Computed values

Q: What does LAK + Landauer transport give for S at the Σ5 (310)[001] symmetric tilt grain boundary in fcc Rh (interstitial site, solute coverage 4.38 atoms/nm²) (remark: the same calculation in r2SCAN missed its lab check on pure metals' clean boundaries; the solute changed the boundary's structure; may not be converged)?
A: The specific resistance added to the clean boundary's is 0.148 fΩ m², the specific resistance is 0.650 fΩ m², the mean electron reflection probability is 60.8 % and the Landauer conductance per area is 0.9349 ×10¹⁵ S/m².

Task: estimate the PBEsol result for diffusion of Ti-site W via Ti vacancies in rock-salt titanium mononitride (Fm3̄m, #225) (path: the lowest for long-range travel) (remark: a rival form or path lies close; not checked against measurements).
Answer: migration barrier at a hydrostatic volume change of -1.5% 4.879 eV, migration barrier at a hydrostatic volume change of +1.5% 4.482 eV, migration barrier at +2% biaxial strain in the (001) plane in the most favourable orientation 3.909 eV, migration barrier at -1% strain under uniaxial stress along [100] in the most favourable orientation 4.591 eV and migration barrier at +1% strain under uniaxial stress along [100] in the most favourable orientation 4.525 eV